Compound  Symmetry  System  Method  Remark  Result
amorphous In-Zn oxide (In:Zn = 1:3)  -  In atom (with a share of the trapped electrons; neighbours O at 2.11, 2.18, 2.21 and 2.28 Å; nearest metal In at 3.02 Å; 1.96 Å from the defect) at an O vacancy (charge 0; the missing O was bonded to 3 In and 1 Zn; nearest metals In at 2.0 Å, In at 2.0 Å, In at 2.7 Å, Zn at 2.7 Å and Zn at 2.9 Å)  LAK ΔSCF on r²SCAN geometries  not checked against measurements; a learned potential made the glass; it may ionize in a larger cell  core-level In 3d binding-energy shift (relative to its element's mean in the defect-free film) -0.38 eV
one Li atom on free-standing single-layer 1H-MoS2 with a lone substitutional Re on one Mo position  -  TS for passing through the sheet  r²SCAN+rVV10  -  distance from the sheet's mid-plane 0.00 Å; Bader charge of Li 0.80 e; Hirshfeld moment of Li 0.00 μB; net spin moment 0 μB; shortest Li-Re distance 2.17 Å; shortest Li-Mo distance 2.17 Å
amorphous In-Zn mixed oxide with a molar In-to-Zn ratio of 1:5  -  O atom (neighbours Zn at 1.91 Å (which has 3 O), Zn at 2.01 Å (3 O), In at 2.18 Å (5 O), In at 2.26 Å (5 O); 2.08 Å from the defect) at an O vacancy holding one H (charge -1; as H on metal; the missing O was bonded to 1 In and 3 Zn; nearest metals Zn at 1.8 Å, Zn at 2.2 Å, In at 2.3 Å, Zn at 2.5 Å and Zn at 3.1 Å)  LAK ΔSCF on r²SCAN geometries  not checked against measurements; a learned potential made the glass; it may ionize in a larger cell; metals trap two of the electrons, and in HSE06 such forms are almost never as stable as charge +1; without the cell's charged background, about 0.2 eV higher per unit of positive charge  core-level O 1s binding-energy shift (relative to its element's mean in the defect-free film) -0.23 eV
Ta3AlC2  P63/mmc  -  RPBE  not checked against measurements  electron-phonon coupling constant λ 0.0808; transport electron-phonon coupling constant λ_tr (along a) 0.0784; transport electron-phonon coupling constant λ_tr (along c) 0.0808; logarithmic average phonon energy ω_log 22.1 meV
the product complex of the gas-phase ligand exchange SiHCl3 + Al(N(CH3)2)3 → SiHCl2N(CH3)2 + Al(N(CH3)2)2Cl  -  singlet  PBE0-D3(BJ)//ωB97X-D3(BJ)  not checked against measurements  enthalpy at 298 K relative to the separated reactants -169.7 kJ/mol
amorphous HfO2 with 6.7 OH groups/nm²  -  C atom (bonded to 2 H, C and S) of intact adsorbed BuSH, θ = 0.84 nm⁻²  PBEsol ΔSCF on r²SCAN+rVV10 geometries  not checked against measurements; one small patch, and a learned potential made the glass  core-level C 1s binding-energy shift (relative to C bonded to 2 H, C and S in gaseous BuSH) -1.19 eV
hydrogen-terminated Si(001)-2×1 surface  -  reaction H* + H* → H2(g) (recombinative desorption) with one atom from each of two neighbouring top atoms that aren't dimerised (SiH-H and GeH-H), in-plane supercell area 2.36 nm²  HSE06-D3(BJ)//r²SCAN+rVV10  not checked against measurements  reaction energy (to the separated products) 0.09 eV; reaction energy (to the adsorbed products, before desorption) 0.03 eV; desorption energy of the gaseous product 0.06 eV
single Cl2 molecule on a free-standing nanoporous h-BN monolayer (one N and its three nearest neighbours removed, 6 pore-edge atoms substituted by O)  -  -  HSE06-D3(BJ) on r²SCAN+rVV10 geometries  r2SCAN+rVV10 missed its lab check on the few such cases measured; partly strain, at r2SCAN+rVV10's lattice constant  energy relative to the free gas (at the transition state for passing through) 1.67 eV; barrier to pass through the sheet from its physisorption well 1.92 eV; barrier from its well within the opening to the highest point of its way through 0.38 eV